DFT results

At the DD-RSH-CAM level, a substitutional C impurity at the Al site in luzonite-type AlGa₃As₄ (ordered alloy) shows a nearest-neighbour C–As distance, charge state +1 of 2.09 Å, a carbon displacement from the lattice site in the +1 charge state of 0.02 Å, a nearest-neighbour C–As distance, charge state 0 of 2.13 Å, a carbon displacement from the lattice site in the 0 charge state of 0.01 Å, a nearest-neighbour C–As distance, charge state -1 of 1.97 Å and a carbon displacement from the lattice site in the -1 charge state of 1.07 Å.